Calculated properties

r²SCAN run on Ti₂In (P3̄m1) finished: net magnetic moment μ = 0.27 μB/atom